in-plane diffusion of the H interstitial within the (101) twin boundary in C54 TiSi₂ (in the a<b<c setting) was studied in r2SCAN (remark: not checked against measurements), where its segregation energy from the same defect in bulk TiSi2 (negative if bound) equals 0.07 eV.